First-principles data

| crystal | symmetry | system | functional | remark | result |
|---|---|---|---|---|---|
| F8 Ge2 Sn1 | C2/m | substitutional S impurity at the F site (S_F) (site 3 of 3), 1 of 24 replaced | MS1 | - | total spin magnetic moment of the cell 1 μ_B; largest on-site spin moment 0.307 μ_B |
| Ga1 La3 Zn2(100) slab | Cmmm | 10.5 Å thick layer | HSE06 | doubtful: it includes the strain energy of another functional's geometry | surface formation energy 0.78 J/m^2 |
| Mg2Ti3AlS8 | R-3m | Au substituting for Mg, 1 in 4 | PBEsol+DMFT | - | largest persistent d-electron local moment in the paramagnet 0.636 μ_B; instantaneous d-shell moment (maximum over sites) 1.534 μ_B |
| Bi2 Ca1 Zn2 | P-3m1 | - | vdW-DF3-opt2 | doubtful: it includes the strain energy of another functional's geometry | ΔHf -0.30 eV atom⁻¹ |
| Ge3 Hf2 Si1 Ta6 | C2 | - | r²SCAN | - | theoretical density 13.69 g/cm^3; mean distance to the closest neighbouring atom 2.641 Å; lattice parameter a 8.936 Å; length of lattice vector b 8.838 Å; c lattice constant 5.187 Å; conventional-cell β 90.04 degrees |
| Ca4 P1 Sn1(101) slab | P4/mmm | 16.4 Å thick layer | PET-OMat-S (machine-learned potential) | - | surface formation energy 0.40 J/m^2 |
| Ir1 V11(001) slab | Immm | 12.5 Å thick layer | r²SCAN | - | vacuum work function 4.83 eV |
| C4 Mo1 Si1 Ti2 | P3m1 | substitutional Ge impurity at the C site (Ge_C) (next to 1 Si and 3 Ti), 1 of 16 replaced | LAK | - | DOS within ~0.4 eV of EF 0.324 states/eV per atom |
| Ca2CdBi2 | Cmc21 | Zn substituting for Cd, 1 in 6 | vdW-DF | doubtful: it includes the strain energy of another functional's geometry | ΔE_sub 0.04 eV |
| Ba2 Ga5 In1 Sr3 | P-6m2 | substitutional Sc impurity at the Sr site (Sc_Sr) (14-fold site), 1 of 12 replaced | r²SCAN | - | ΔE_sub 0.70 eV |
| Sc6 Si1 Sn2 | P-62m | - | LDA | doubtful: it includes the strain energy of another functional's geometry | ΔHf -0.64 eV atom⁻¹ |
| Co1 Rh1 Ru1 | P3m1 | substitutional Zn impurity at the Rh site (Zn_Rh), 1 of 9 replaced | PBEsol | doubtful | total spin magnetic moment of the cell 13.97 μ_B |
| Cl3 Li1 Zn1 | - | neutral missing Cl atom (V_Cl) (4-fold site) in a sheet, periodic cell with 40 atoms | HSE06 | doubtful | VBM depth below vacuum 5.36 eV |
| HPbOI | Pnma | (010) surface, 8.3 Å film | r2SCAN+rVV10 | doubtful: it includes the strain energy of another functional's geometry | surface formation energy 0.37 J/m^2 |
| Al4 Ga1 In3 P8 | P3m1 | substitutional Si impurity at the Ga site (Si_Ga), 1 of 4 replaced | HSE06 | - | computed highest occupied to lowest unoccupied eigenvalue gap 0.000 eV |
| SrAuAl4Ge2 | R-3m | - | vdW-DF3-opt2 | - | DOS within ~0.4 eV of EF 0.200 states/eV per atom |
| PtSnNb2S8 | Pm | sheet, 2 layers | mBEEF | - | DOS within ~0.2 eV of EF 0.333 states/eV per atom |
| Mg1 Rh1 Zn1 | - | (001)-cut slab, ~14 Å thick, indexed on the ordered crystal's axes, outermost Mg replaced by Ag | r²SCAN | - | DOS within ~0.2 eV of EF 0.353 states/eV per atom |
| Al2 Ba1 La1 O6 | Fm-3m | neutral missing O atom (V_O), 40-atom supercell, referenced to the pure elements | MACE-MPA-0 (machine-learned potential) | - | ΔEf 0.19 eV |
| Mg5 Sr1 Y4 | P4/mmm | neutral missing Mg atom (V_Mg) (site 3 of 3), periodic cell with 40 atoms | r2SCAN+rVV10 | - | DOS within ~0.4 eV of EF 0.982 states/eV per atom |
| marrite (AgPbAsS3) | - | - | r²SCAN | - | ΔHf -0.36 eV atom⁻¹ |
| CsAlSe2 | C2/c | - | PBEsol | - | lowest optical phonon frequency at Γ (imaginary shown as negative) 30.38 cm⁻¹; direction-averaged optical dielectric constant 4.138; long-wavelength index of refraction (isotropic average) 2.034 |
| Al3 In1 Ir4 Rh4 Zn4 | P-42m | - | r²SCAN | doubtful | DOS within ~0.4 eV of EF 0.288 states/eV per atom |
| I5 In4 Tl1 | R-3m | neutral missing In atom (V_In) (site 1 of 2), periodic cell with 30 atoms | MS0 | - | computed max. energy gap near EF 1.734 eV; computed highest occupied to lowest unoccupied eigenvalue gap 0.000 eV |